Computed values

We ran r2SCAN+rVV10//rev-vdW-DF2 on the reaction N2H4* → NH2NH* + H* on Mo(321) precovered with 6.3 I per nm² (1.11 nm² cell) (remark: the same calculation in rev-vdW-DF2 missed its lab check on clean surfaces' barriers; the barrier may be too high, as the path starts above the reactants' lowest state) and found that its activation energy from the adsorbed reactant is 0.54 eV, its ETS − E(separately adsorbed products) is 1.45 eV and its transition-state energy relative to that on the clean surface, both referenced to the gas phase is 0.41 eV.

We ran RPBE//rev-vdW-DF2 on the reaction Ni(CH2CHCH2)(Cp)* + H* → Ni(Cp)* + CH3CHCH2* on Al-terminated Ni2Al3(10-11) (remark: only an estimate, as no saddle converged) and found that its activation barrier from reactants adsorbed at infinite separation is 1.11 eV.

When the ligand transfer Cl* + HCOOH → HCOO* + HCl, which hands HCOO to a top Ga atom (originally bonded to 3 N and 2 Cl) on GaN(0001) with 75 % Cl coverage relative to top-layer Ga (1.05 nm² supercell) is calculated with r2SCAN+rVV10 (remark: this method missed its lab check on barriers; a higher saddle may lie on the way; includes a rearrangement after desorption; the polar slab has an unscreened field), the overall energy barrier, desorption included (largest energy rise from any state to any later state) is 1.29 eV.

We ran PBEsol ΔSCF on r2SCAN+rVV10 geometries on a C atom (bonded to H, O and 2 C) of intact adsorbed AlMe2(OiPr) on β-Si3N4(0001) with 6.0 F and 6.0 NH per nm² (coverage 0.67 per nm²) (remark: not checked against measurements; at best metastable, as a reacted form is lower) and found that its C 1s XPS chemical shift vs. C bonded to H, O and 2 C in gaseous dimethylaluminium isopropoxide is -0.90 eV.

We ran r2SCAN+rVV10 on the reaction Si4H10(g) → Si2H5* + Si2H5* (dissociative adsorption; the two halves go to the two atoms of one dimer) at whichever two nearby dimer atoms give the lowest path (bare Si and bare Si) on bare silicon (001) wafer surface, 2×1 reconstructed (2.36 nm² supercell) and found that its smaller of the two new Si–Si bond distances in the product structure is 2.34 Å and its larger of the two new Si–Si bond distances in the product structure is 2.36 Å.

We ran PBEsol on rescaled r2SCAN geometries on interstitial I in Pd (Fm-3m) (most stable site, I taken from HI with release of H2) (remark: not checked against measurements; run without spin, though r2SCAN would give the crystal moments; the small cell strains the interstitial, raising its energy) and found that its dissolution energy neglecting zero-point vibrations is 4.56 eV and its zero-point-corrected dissolution energy (zero-point term from r²SCAN) is 4.59 eV.

When an O atom (bonded to 3 Ga; 2.55 Å from the defect) at interstitial H (charge +1; as a hydroxyl; nearest metals Ga at 2.5 Å, Ga at 2.5 Å, Ga at 2.6 Å, Ga at 2.8 Å and Ga at 2.8 Å) in amorphous Ga2O3 is calculated with r2SCAN meta-GGA (remark: not checked against measurements; a learned potential made the glass; without the cell's charged background, about 0.2 eV higher per unit of positive charge; with the core hole its sign may differ), the O 1s binding energy shift without final-state effects, relative to the O average in the defect-free film is 0.36 eV and the initial-state contribution to the O 1s binding energy shift, referenced to the same atom with no defect present is 0.15 eV.

When the gas-phase protolysis ScCp2Cl + HCOOH → Sc(HCOO)Cp2 + HCl is calculated with ωB97M-V//ωB97X-D3(BJ), the ratio of the Eckart tunneling-corrected to the uncorrected rate constant for the highest TS at 100 °C is 1, the ratio of the Eckart tunneling-corrected to the uncorrected rate constant for the highest TS at 200 °C is 1, the ratio of the Eckart tunneling-corrected to the uncorrected rate constant for the highest TS at 300 °C is 1 and the ratio of the Eckart tunneling-corrected to the uncorrected rate constant for the highest TS at 400 °C is 1.

When splitting of CCCHCHCC* into CHCHCC* + C2* on the mixed silicon/titanium-terminated Ti5Si3(0001) surface is calculated with harmonic transition-state theory on optB88-vdW//rev-vdW-DF2 (remark: the same calculation in rev-vdW-DF2 missed its lab check on barriers; the program warned about an electronic state), the 200 °C forward rate constant, log10(k/s⁻¹) is 1.5, the 300 °C forward rate constant, log10(k/s⁻¹) is 3.5 and the 400 °C forward rate constant, log10(k/s⁻¹) is 5.0.

We ran HSE06 ΔSCF on r2SCAN+rVV10 geometries on a surface O atom (bonded to Ti, and to Ti of the adsorbate; level with the adsorbate-free surface's top heavy atom; one of 2 alike) beside the adsorbed product of the step O-H* + O-TiBr3* → (O)2TiBr2* + HBr (earlier: TiBr4 binds at O-H and loses Br as HBr) on hydroxylated (001) face of anatase-phase TiO2 bearing 4.7 terminal OH groups per square nanometer (areal coverage of 0.78 per square nanometer) (remark: its lab check passed, but had no case like this; the real surface's full reconstruction is left out; the product may have lower forms) and found that its O 1s binding energy (referenced to the vacuum level of the adsorbate-free surface, calibrated to one measured line) is 536.06 eV and its binding energy offset of the oxygen 1s photoemission peak from the substrate's own peak is 0.30 eV.

When a Zn atom (bonded to 4 O; 3.09 Å from the defect) at an O vacancy holding one H (charge -1; as H on metal; the missing O was bonded to 1 In and 2 Zn; nearest metals Zn at 1.7 Å, In at 1.9 Å, Zn at 2.0 Å, Zn at 3.1 Å and Zn at 3.4 Å) in a-InZnO (In:Zn = 1:1) is calculated with r2SCAN meta-GGA (remark: not checked against measurements; a learned potential made the glass; it may ionize in a larger cell; metals trap two of the electrons, and in HSE06 such forms are almost never as stable as charge +1; without the cell's charged background, about 0.2 eV higher per unit of positive charge; with the core hole its sign may differ), the Zn 1s binding energy shift without final-state effects, relative to the Zn average in the defect-free film is 0.05 eV and the initial-state contribution to the Zn 1s binding energy shift, referenced to the same atom with no defect present is 0.02 eV.

When Si_Mg-doped MgZnO2 (Pmc2_1, 3.12% of Mg sites, 6.6×10^20 cm^-3) (chemically ordered alloy, periodic neutral impurities, r2SCAN lattice of the undoped host, spin-orbit coupling neglected) is calculated with r2SCAN meta-GGA (remark: not checked against measurements), the change in VBM energy due to doping, with the host atom cores as reference is -0.005 eV, the spectral weight retained by the valence band edge is 89 %, the Si character of the VBM is 0.0 %, the shift of the conduction band minimum on doping, referenced to the host atomic cores is -0.115 eV, the Bloch character retained by the conduction band edge is 97 % and the silicon character of the conduction band edge is 0.8 %.

We ran transition-state theory on ωB97M-V//r2SCAN+rVV10 on the etch step *GaF2 + HF(g) → *GaF2-F + H (on 1 P), where F is shared with Ga (HF splitting its H-F bond; once the site has reacted with 2 HF) on pristine GaP(110) surface (1.25 nm² supercell) (remark: not checked against measurements; a barrierless path may exist) and found that its log10 of the unimolecular rate constant in s⁻¹ at 25 °C, intermediate to transition state is 4.2, its log10 of the unimolecular rate constant in s⁻¹ at 250 °C, intermediate to transition state is 7.7 and its log10 of the unimolecular rate constant in s⁻¹ at 600 °C, intermediate to transition state is 9.6.

When the etch step (*O)SiF3 + HF(g) + HF(g) → *OH + HF(g) + SiF4(g) (HF breaking the last Si-O back bond, with a second HF as the proton's relay; once the site has reacted with 2 HF) on α-cristobalite SiO2(101) with 4.9 × 10¹⁴ NH2 cm⁻² (cell area 1.63 nm²) is calculated with rev-vdW-DF2//r2SCAN+rVV10 (remark: r2SCAN+rVV10 missed its lab check on barriers; a higher saddle may lie on the way; a lower path may exist; a proton is already shared or passed in the adsorbed state; other bonds change too; the surface is metastable, as it has a lower form), the E_act (adsorbed reactants → TS) is 1.87 eV.

We ran PBEsol on r2SCAN geometries on tin substituting for tungsten in cubic WN (Pm-3m) (remark: not checked against measurements) and found that its Sn impurity formation energy, referenced to bulk Sn and bulk W is 4.13 eV.

We ran binary-encounter-Bethe (BEB) theory on Hartree-Fock orbitals with an ωB97M-V threshold on gaseous BaO (name: barium monoxide) (remark: this method missed its lab check; too low, as an outer core shell is left out) and found that its maximum total electron-impact ionization cross section is 8.55 Å².

We ran r2SCAN meta-GGA on interstitial F at the metastable form of the coincidence interface of C54 TiSi2(001) with N-terminated wurtzite AlN(000-1) (solute coverage of one atom per 0.79 nm², surface unit cells matched 4:9, relative rotation 0.1°, 2.5% and 1.9% strain on AlN, a < b < c setting) (remark: this method missed its lab check; an idealized interface, with no sites tried inside the AlN; the clean interface may be only metastable; a lower, rearranged form on a fracture surface isn't counted; the conductor would break within itself first; the fracture surfaces are metastable) and found that its Rice-Wang change in cleavage work per impurity atom (negative when embrittling), impurity left on the TiSi2 side of the cleaved interface is -0.84 eV and its solute effect on work of separation, ΔW_sep per unit area, solute on the TiSi2 cleavage surface is -0.17 J m⁻².

We ran HSE06 hybrid DFT on antisite silicon on the hafnium sublattice adjacent to a vacancy on the oxygen sublattice in hafnon (HfSiO4) (charge +1, spin 1/2, about Cs symmetry, nucleus: Hf with 8 O at 2.10 to 2.28 Å, 3.65 Å from the atom with the most spin) (remark: this charge is never the stable one; the isotropic part lacks core polarization) and found that its A_iso(¹⁷⁷Hf) is 30.0 MHz and its ¹⁷⁷Hf anisotropic hyperfine parameter b (A∥ = a + 2b) is 2.25 MHz.

We ran ωB97X-D3(BJ) on the gas-phase protolysis Ru(CH3O)F4 + CH3OH → Ru(CH3O)2F3 + HF and found that its length of the reacting Ru–F bond in the first reactant is 1.84 Å, its MBO of the reacting Ru–F bond in reactant 1 is 0.86, its Hirshfeld charge of Ru in the first reactant is 0.96 e, its second reactant's reacting H–O bond length is 0.96 Å and its Mayer's bond order for the reacting hydrogen-oxygen bond in the second-listed reactant is 0.98.

We ran r2SCAN meta-GGA on a Zn atom (bonded to 4 O; to 5 O without the defect; 2.63 Å from the defect) at interstitial H (charge -1; as a hydroxyl; nearest metals Zn at 2.3 Å, Zn at 2.3 Å, Zn at 2.6 Å, Zn at 2.7 Å and In at 2.8 Å) in amorphous 1:3:6 indium-gallium-zinc oxide (remark: such values missed their lab check; a learned potential made the glass; metals trap two of the electrons, and in HSE06 such forms are almost never as stable as charge +1) and found that its C_Q (e²qQ/h) of ⁶⁷Zn is 20.2 MHz and its quadrupolar asymmetry parameter ηQ is 0.28.

When aqueous Si-O scission with HF2⁻ as the etching species (SiF3-OSi(OH)F2 cluster for SiO2) (explicit solvation by 3 further H2O, 1 mol dm⁻³ etchant, by an associative mechanism) is calculated with ωB97M-V/SMD//B3LYP-D4 (remark: this method missed its lab check; the change with temperature is unreliable), the largest free energy barrier at 80 °C measured from the reactants or any preceding on- or off-pathway minimum is 25.4 kJ/mol.

We ran HSE06 hybrid DFT on aluminum substituting for hafnium adjacent to titanium substituting for hafnium in orthorhombic HfO2 (Pca2_1) (global-minimum configuration found for each charge state) (remark: the pair may not be bound; not checked against measurements) and found that its relaxation volume in charge state -3 with the Fermi level at the valence band maximum is 3.5 Å^3 and its relaxation volume for q = -3, EF at the CBM is -0.7 Å^3.

When an N atom (bonded to 2 C and Si) of intact adsorbed SiH(NMe2)3 on clean cubic TaN(100) in a distorted geometry (areal coverage of 0.65 per square nanometer) is calculated with r2SCAN ΔSCF on r2SCAN+rVV10 geometries (remark: its lab check passed, but had no case like this; the thin slab distorts; the surface is metastable, as it has a lower form; the slab is probably too thin, so it may be 0.4 eV off), the initial-state term of ΔEB(N 1s) relative to the substrate line is -1.05 eV.

When P21/c HfO2 co-doped with 12.5% La and 6.25% Si on the cation sublattice, charge-compensated by vacancies on 3.12% of O sites (zero pressure, one Hf26La4Si2O62 SQS) is calculated with r2SCAN+rVV10 (remark: a more distorted form of the stress-free monoclinic phase is lower), the ECN of La is 6.4, the mean bond distance of La to its bonded neighbours is 2.385 Å, the ECN of Hf is 6.3, the mean bond distance of Hf to its bonded neighbours is 2.114 Å, the ECN of Si is 4.8 and the mean bond distance of Si to its bonded neighbours is 1.736 Å.

We ran PBEsol on HSE06 geometries on fluorine substituting for oxygen adjacent to magnesium substituting for aluminum in alpha-Al2O3 (charge +1, spin 1/2, about C1 symmetry, nucleus: Mg with 1 F at 1.93 Å and 5 O at 1.93 to 2.22 Å, part of the defect, 2.22 Å from the atom with the most spin) (remark: HSE06, which gave the structure, may spread the hole too far; the isotropic part lacks core polarization) and found that its isotropic hyperfine constant a(²⁵Mg) is 1.10 MHz and its anisotropic ²⁵Mg hyperfine coupling constant b (A∥ = a + 2b) is -0.36 MHz.

We ran RPBE at r2SCAN's lattice on aluminum substituting for silicon adjacent to a vacancy on the carbon sublattice in 4H-SiC (P6_3mc) (4H polytype, charge -2, Cs symmetry, local vibrational mode: the 2nd highest of 3, mostly of atoms other than the defect's Al, in a phonon gap) (remark: its lab check passed, but had no case like this) and found that its ν_harm is 669 1/cm.

We ran ωB97M-V//ωB97X-D3(BJ) on the gas-phase dissociative electron attachment e⁻ + NiMe2(tmeda) → NiMe(tmeda) + CH3⁻ (tmeda: tetramethylethylenediamine) (remark: not checked against measurements) and found that its thermochemical threshold at 0 K is 1.86 eV.

When anatase TiO2 (I41/amd) with F on 0.781% of the O sites (4.6×10²⁰ cm⁻³) (periodic array of neutral dopants, at the undoped r2SCAN lattice, no spin-orbit coupling) is calculated with LAK on r2SCAN geometries (remark: the same calculation in HSE06 missed its lab check), the computed band-gap change ΔEg for jellium electron doping of the pure host to the same carrier concentration is 0.021 eV, the m*e,opt of the undoped host at matched carrier density with jellium compensation is 0.802 m0 and the unscreened plasma energy Ep of the undoped host with an equal conduction-electron density on a uniform positive background is 0.886 eV.

We ran PBEsol ΔSCF on r2SCAN+rVV10 geometries on a Si atom (bonded to 3 H and N) of intact adsorbed SiH3(NEt2) on O-covered Ir(111) (0.25 ML, fcc sites, 2×2) (areal coverage of 0.98 per square nanometer) (remark: its lab check passed, but had no case like this; at best metastable, as a reacted form is lower) and found that its Si 2p3/2 BE (vs. EF, one-point calibration to experiment) is 100.64 eV.

We ran HSE06 hybrid DFT on interstitial Ag in CaF2 (Fm-3m) (in the lowest form on its migration path) (remark: depends on the cell's size; not checked against measurements) and found that its elastic dipole P at charge +1, Fermi level at the valence band maximum, with Pij = P δij (positive for expansion of the host) is 9.2 eV.

We ran rev-vdW-DF2 on a bilayer of H-MoSeTe (Te-Mo-Se from the bottom) on H-MoSeTe (Se-Mo-Te from the bottom) midway between AbA BaB and AbA CbC stacking (stacking listed bottom to top, anions in uppercase) (remark: not checked against measurements; sensitive to the choice of valence shells) and found that its ΔE relative to AbA BaB stacking is 41.73 meV per unit cell and its d_int (distance between the layers' facing atomic planes) is 3.702 Å.

We ran r2SCAN ΔSCF on r2SCAN+rVV10 geometries on a surface W atom (bonded to H and 10 W, and to I of the adsorbate; 0.1 Å above the adsorbate-free surface's top heavy atom) beside reacted HI (split into I (on W) and H (on W)) on clean W(110) (areal coverage of 0.88 per square nanometer) (remark: its lab check passed, but had no case like this; other products may be lower) and found that its W 4f7/2 BE (vs. EF, one-point calibration to experiment) is 31.35 eV, its binding energy offset of the tungsten 4f7/2 photoemission peak from the substrate's own peak is -0.04 eV, its initial-state term of ΔEB(W 4f7/2) relative to the substrate line is 0.14 eV and its final-state relaxation term in BE(W 4f7/2) − BE(substrate W 4f7/2) is -0.18 eV.